Simulation summary

When a surface Ru atom (bonded to 6 Al and 4 Ru, and to Si and I of the adsorbate; 0.3 Å above the adsorbate-free surface's top heavy atom) beside reacted SiI4 (split into ISi (on Ru) and 3 × I (on Ru)) on bare RuAl (110) substrate (coverage 1.00 per nm²) is calculated with r²SCAN ΔSCF on r²SCAN+rVV10 geometries (remark: its lab check passed, but had no case like this; other products may be lower), the core-level Ru 3d5/2 binding-energy shift (relative to the substrate's own line) is 0.42 eV, the initial-state part of the Ru 3d5/2 shift (relative to the substrate's own line) is 0.38 eV and the final-state (screening) part of the Ru 3d5/2 shift (relative to the substrate's own line) is 0.04 eV.